Simulation summary

AM05 run on titanium tantalum boride (TiTa2B4) (#71), W on the Ta site (W_Ta), 1 out of 10 finished: D(E) averaged from about 0.4 eV below to about 0.4 eV above EF = 0.217 states/eV per atom
GGA-PBEsol run on intermetallic LaY2In9 (#123) finished: D(E) averaged from about 0.4 eV below to about 0.4 eV above EF = 0.440 states/eV per atom
r²SCAN run on intermetallic Zr3Fe2Cu (#123) (remark: doubtful: the average over energy may be far from the value at the Fermi level itself, and can even change the other way) finished: D(E) averaged from about 0.4 eV below to about 0.4 eV above EF = 0.663 states/eV per atom
r²SCAN run on Sc2AsSb (P63/mmc), Bi substituting for Sb, 1 in 8 (remark: doubtful) finished: D(E) averaged from about 0.4 eV below to about 0.4 eV above EF = 0.208 states/eV per atom